{"compound": "amorphous In-Ga-Zn oxide (In:Ga:Zn = 5:1:6)", "system": "Zn atom (bonded to 4 O at 1.95 to 1.98 Å), defect-free, quenched sample 6", "method": "LAK on r2SCAN geometries", "remark": "such values missed their lab check; a learned potential made the glass", "quadrupole coupling C_Q of ⁶⁷Zn [MHz]": 8.2}
{"compound": "non-crystalline In–Ga–Zn oxide with [In]:[Ga]:[Zn] = 2:3:1", "system": "Zn atom (bonded to 5 O; 2.44 Å from the defect) at interstitial H (charge -1; as a hydroxyl; nearest metals Zn at 2.3 Å, Zn at 2.4 Å, In at 2.6 Å, Ga at 2.6 Å and Ga at 2.7 Å)", "method": "HSE06 on r2SCAN geometries", "remark": "such values missed their lab check; a learned potential made the glass; metals trap two of the electrons, and in HSE06 such forms are almost never as stable as charge +1; includes a lasting rearrangement of the glass", "quadrupole coupling C_Q of ⁶⁷Zn [MHz]": 22.6}
{"compound": "non-crystalline In–Ga–Zn oxide with [In]:[Ga]:[Zn] = 1:3:6", "system": "Zn atom (bonded to 4 O; 3.69 Å from the defect) at an O vacancy with one H 2.9 Å away (charge -1; as H on metal; the missing O was bonded to 1 Ga and 3 Zn; the metals nearest to the vacant site are Zn at 1.7 Å, Ga at 1.7 Å, Zn at 1.7 Å, Zn at 2.6 Å and Zn at 2.9 Å)", "method": "r2SCAN meta-GGA", "remark": "such values missed their lab check; a learned potential made the glass; metals trap two of the electrons, and in HSE06 such forms are almost never as stable as charge +1", "quadrupole coupling C_Q of ⁶⁷Zn [MHz]": -20.3, "field-gradient asymmetry η": 0.85}
{"compound": "a-GaZnO (Ga:Zn = 1:5)", "system": "Zn atom (bonded to 4 O; 3.65 Å from the defect) at an O vacancy holding one H (charge -1; as H on metal; the missing O was bonded to 4 Zn; nearest metals Zn at 1.6 Å, Zn at 1.8 Å, Zn at 2.1 Å, Zn at 2.3 Å and Zn at 3.1 Å)", "method": "r2SCAN meta-GGA", "remark": "such values missed their lab check; a learned potential made the glass; it may ionize in a larger cell; metals trap two of the electrons, and in HSE06 such forms are almost never as stable as charge +1", "quadrupole coupling C_Q of ⁶⁷Zn [MHz]": 13.5, "field-gradient asymmetry η": 0.86}